A neutral palladium vacancy in SnPdSe3 in C2/m, no. 12 (30-atom supercell) was studied in DFT-HSE06 (remark: doubtful), where its computed widest gap near the Fermi level equals 0.624 eV.

Within MACE-MPA-0 (machine-learned potential), neutral antisite gallium on the rhodium sublattice (4-fold site) in GaRh3Y2Ge4 in P-4m2, no. 115 (30-atom simulation cell, with respect to the elemental phases) is found to have a formation energy of 0.9 eV.

A (10-10)-oriented surface of Al3PdY3Si2 in P-62m, no. 189 (11.8 Å slab) was studied in mBEEF, where its work function equals 3.0 eV.

Within r²SCAN+D3(BJ)-ATM, a (100)-oriented surface of V2HfP in Cmcm, no. 63 (8.3 Å slab) is found to have a work function of 3.5 eV.

A (11-20)-oriented surface of AlCoLa2O6 in R-3, no. 148 (5.4 Å slab) was studied in DFT-PBEsol, where its largest spin moment on one atom equals 1.488 μB.

The (100) surface of InAlS2 in C2 (10.0 Å film) was studied in DFT-r2SCAN, where its surface energy equals 0.1 J/m2.

Within DFT-HSE06, a (100)-oriented surface of AlTa in I41/amd, no. 141 (9.8 Å slab) is found to have a computed band gap of 0.0 eV. In experiments on bulk AlTa (phase not stated), the band gap is 0 eV (metallic, no gap).

A (100)-oriented surface of PdLaGeP in P4/nmm, no. 129 (8.3 Å slab) was studied in PET-OMat-S (machine-learned potential), where its surface energy equals 1.0 J/m2.

A sheet of WOF3 in Cmcm (1 layer) was studied in vdW-DF2 (remark: doubtful), where its work function equals 5.8 eV.

Within DFT-PBEsol, copper at the tin position in D019 SnTi3 (sublattice concentration 1/6) is found to have a substitution energy of 1.6 eV.

Within DFT-HSE06, a (11-20)-oriented surface of ordered In0.25Al0.75P0.25As0.75 in R3m, no. 160 (10.1 Å slab) is found to have a mean distance to the nearest neighbour of 2.426 Å, a distance between the film's outermost nuclei of 8.746 Å and a shortest distance between two atoms of 2.320 Å.

Within DFT-HSE06, a neutral fluorine vacancy (next to 1 Cd) in CdK2CsF5 in Immm, no. 71 (36-atom supercell) is found to have a computed widest gap near the Fermi level of 4.084 eV, a computed gap between filled and empty levels of 1.312 eV, a net spin moment of the cell of 1 μB and a largest spin moment on one atom of 0.125 μB.

Within DFT-PBEsol, Zn4Mg2Se4TeS in Cm, no. 8 is found to have a computed band gap of 1.4 eV.

The (100) surface of NiAg2Al4 in I4mm (4.3 Å film) was studied in HSEsol, where its computed band gap equals 0.0 eV.

Within mBJ, RbMgAuTe2 in Cmme is found to have a hole mass (harmonic mean over directions) of 0.805 m_e.

A (10-10)-oriented surface of AlNi5 in P-62m, no. 189 (3.7 Å slab) was studied in DFT-r2SCAN, where its density of states within about 0.2 eV of the Fermi level equals 0.888 states/eV per atom, its spin polarisation near the Fermi level equals -57.33 % and its largest spin moment on one atom equals 0.699 μB.

Within DFT-r2SCAN, FeCs2F4 in I4/mmm, no. 139 is found to have a largest spin moment on one atom of 3.530 μB.

Within BEEF-vdW, a neutral F interstitial in Rb2LiAlH6 in P-3m1 (60-atom cell) is found to have a net spin moment of the cell of 1 μB and a largest spin moment on one atom of 0.077 μB.

Within DFT-HSE06, a neutral sodium vacancy (site 1 of 2) in ZrMnNa2Se4 in P2/m, no. 10 (32-atom supercell) (remark: not the ground state) is found to have a computed widest gap near the Fermi level of 0.798 eV, a computed gap between filled and empty levels of 0.000 eV, a net spin moment of the cell of 19 μB and a largest spin moment on one atom of 4.451 μB.

W5Ti3O16 in P1, no. 1 was studied in DFT-PBEsol, where its formation energy equals -2.3 eV/atom.

Within HSE12s, Hf15B3C2N10 in Cm (far pair) is found to have a density of states within about 0.4 eV of the Fermi level of 0.182 states/eV per atom.

Within rev-vdW-DF2, an ultrathin sheet of ordered Hf0.6Zr0.4SSe in Cm, no. 8 (1-layer-thick film) is found to have an ionization energy of 5.9 eV.

Within DFT-r2SCAN, Mn3Co4Pt in P4mm is found to have a density of states within about 0.4 eV of the Fermi level of 0.855 states/eV per atom, a spin polarisation near the Fermi level of -13.34 % and a largest spin moment on one atom of 3.278 μB.

Within DFT-r2SCAN, CuAg7 in Fm-3m, no. 225 is found to have a density of states within about 0.4 eV of the Fermi level of 0.259 states/eV per atom.